Simulation summary

Calculations on Al on Si's site next to In on Si's site in diamond cubic Si (Fd-3m) (in its lowest form at each charge) with DD-r2SCAN yield a relaxation volume (charge 0) of 17.1 Å³, a slope of the formation energy with tensile biaxial strain in the (001) plane (charge 0) of -134 meV/%, a slope of the formation energy with tensile strain under uniaxial stress along [110] (charge 0, minimum over orientations) of -115 meV/% and a slope of the formation energy with tensile strain under uniaxial stress along [110] (charge 0, maximum over orientations) of -11 meV/%.

With HSE, we obtain for the Zr interstitial (Zr<sub>i</sub>) in ferroelectric orthorhombic HfO<sub>2</sub> (at the global minimum of its migration energy profile) (remark: depends on the cell's size; a rival form or path lies close; not checked against measurements) a relaxation volume (charge +4, Fermi level at the valence band top) of 31.3 Å³ and a relaxation volume (charge +4, Fermi level at the conduction band bottom) of 36.9 Å³.

With r²SCAN, we obtain for substitutional Ag on the Si site (AgSi) in 4H-SiC (energetically preferred configuration in each charge state) (remark: not checked against measurements) a relaxation volume (charge +1, Fermi level at the valence band top) of 8.2 Å³, a relaxation volume (charge +1, Fermi level at the conduction band bottom) of 8.6 Å³, a slope of the formation energy with tensile biaxial strain in the (001) plane (charge +1, Fermi level at the valence band top) of -213 meV/%, a slope of the formation energy with tensile strain under uniaxial stress along [100] (charge +1, Fermi level at the valence band top, minimum over orientations) of -128 meV/% and a slope of the formation energy with tensile strain under uniaxial stress along [100] (charge +1, Fermi level at the valence band top, maximum over orientations) of -63 meV/%.